Simulation summary

self-trapped holes (a peroxide at charge +2) in amorphous In-Ga oxide (In:Ga = 2:1)
functional: HSE06 (relaxed in HSE06)
remark: a learned potential made the glass; not checked against measurements, and a related check on crystals missed
standard deviation over sites at the top of the valence band of the effective correlation energy U: 0.18 eV

self-trapped-hole peroxide state (q = +2) in a-In-Ga-Zn-O with In:Ga:Zn = 5:1:3
functional: HSE06 (relaxed in HSE06)
remark: a learned potential made the glass; not checked against measurements, and a related check on crystals missed
standard deviation over sites at the top of the valence band of the effective correlation energy U: 0.39 eV

self-trapped holes (a peroxide at charge +2) in amorphous In-Ga-Zn oxide (In:Ga:Zn = 1:2:1)
functional: HSE06 (relaxed in HSE06)
remark: a learned potential made the glass; not checked against measurements, and a related check on crystals missed
standard deviation over sites at the top of the valence band of the effective correlation energy U: 0.24 eV

peroxide defect (q = +2) formed by hole self-trapping in amorphous In-Ga oxide with In:Ga = 1:2
functional: HSE06 (relaxed in HSE06)
remark: a learned potential made the glass; not checked against measurements, and a related check on crystals missed
standard deviation over sites at the top of the valence band of the effective correlation energy U: 0.23 eV

O-O dimer formed by self-trapped holes (peroxide, defect charge +2) in a-InGaZnO4 prepared at a cooling rate of 270 K/ps
functional: HSE06 (relaxed in HSE06)
remark: a learned potential made the glass; not checked against measurements, and a related check on crystals missed; the sites that gave a value needn't be typical
standard deviation over sites at the top of the valence band of the effective correlation energy U: 0.31 eV